Q: What does r2SCAN give for a La dopant on a Ca site in CaBi2O6 (space group P-31m) (1-in-6 replacement) (remark: doubtful: two programs disagree under PBEsol)?
A: The theoretical largest gap near EF is 1.530 eV.

Q: What does HSE06 give for La2YScO6 (space group R3)?
A: The theoretical largest gap near EF is 5.486 eV and the theoretical highest occupied to lowest unoccupied eigenvalue gap is 5.486 eV.

Q: What does r2SCAN+rVV10 give for a Fe dopant on a Ge site in α-GeTe (space group R3m) (12.5% Fe doping) (remark: doubtful: the run may have ended in a false, metastable or unconverged electronic or spin state)?
A: The theoretical largest gap near EF is 0.231 eV and the theoretical highest occupied to lowest unoccupied eigenvalue gap is 0.000 eV.
As measured, undoped GeTe (R3m) has an optical gap of 0.8 eV (crystalline, approximate absorption edge, probably Burstein-shifted above the true gap).

Task: estimate the vdW-DF-cx+U result for CdSn3Zn2O6 (space group Pm).
Answer: theoretical largest gap near EF 0.440 eV and theoretical highest occupied to lowest unoccupied eigenvalue gap 0.440 eV